{"compound": "Ba2SrHfTi2O9", "space_group": "Cmmm", "method": "DFT-PBE", "remark": "doubtful: the cell and its end members may not have kept one structure", "enthalpy of mixing ΔH_mix from the Cmmm end members Ba₂SrTi₃O₉ and Ba₂SrHf₃O₉ [meV per atom]": 10.64}